DFT results

formula & case & method & remark & electron affinity [eV] \\
\hline
ordered In$_{0.5}$Ga$_{0.5}$Se & two-dimensional crystal, on the lattice of InGaS2 & r2SCAN & doubtful & 3.8 \\
AgBiCl$_{4}$ & two-dimensional crystal, +4% uniaxial strain along a shortest lattice vector, other dimensions held & PBEsol & - & 4.8 \\